Computed values

Task: estimate the rev-vdW-DF2 result for the reaction Al(CH3)2Cl* → Al(CH3)2* + Cl* on Al-terminated Al3Ta(110) precovered with 17.9 Ta per nm² (1.4 nm² cell) (remark: this method missed its lab check on clean surfaces' barriers; the clean surface was searched harder than the layer; no saddle was found on the path; the clean surface's value is doubtful).
Answer: difference in the proposed energy profile's maximum, precovered minus clean surface, with the gas phase as energy zero -2.35 eV

Q: What does rev-vdW-DF2 give for the reaction Rh(CH2CHCH2)(CO)2* → Rh(CH2CHCH2)(CO)* + CO* on Si-terminated MnP-type RhSi(011) (axes b < a < c) precovered with 12.6 H per nm² (slab area 1.58 × 10⁻¹⁴ cm² per cell) (remark: this method missed its lab check on clean surfaces' barriers; the surface itself rearranges; the layer rearranges into a higher form than its reference, and a lower one may exist; no saddle was found on the path; the clean surface's value is doubtful)?
A: The difference in the proposed energy profile's maximum, precovered minus clean surface, with the gas phase as energy zero is 1.77 eV.